VASP (PBE, full mesh) run on Te impurity in Si (thickness 7 µm, doping 3e15 cm⁻³) finished: first level above the VBM = 0.518 eV, E_CBM − E(last level) = 0.352 eV, log₁₀ Jd = -17.0 A/cm²